We ran PBE0-D3(BJ)//ωB97X-D3(BJ) on electron-impact dissociative attachment of SnF₃I gas forming SnF₂I and F⁻ (remark: not checked against measurements) and found that its 0 K thermochemical threshold energy is 1.13 eV.